Calculated properties

1. HfO₂:Eu (Pca2₁, 12.5% cation-site substitution, 3.12% of O sites vacant for charge balance), zero stress, single Hf₂₈Eu₄O₆₂ SQS, homogeneous polarization switching via Pbcm, O ions crossing the cation planes: r²SCAN+rVV10 (remark: this method missed its lab check; real films switch at far lower fields) intrinsic E_c from the steepest slope of the path (forward) 21.6 MV/cm, backward intrinsic coercive field (maximum-slope estimate from the switching path) 30.6 MV/cm
2. wurtzite GaN with Mg on 16.7% of the cation sites and Ge on 16.7% of the cation sites, stress-free, one quasi-random Ga32Mg8Ge8N48 cell, uniform polarization reversal through the layered hexagonal structure: r²SCAN+rVV10 (remark: this method missed its lab check; real films switch at far lower fields) intrinsic E_c from the steepest slope of the path (forward) 40.2 MV/cm, backward intrinsic coercive field (maximum-slope estimate from the switching path) 40.5 MV/cm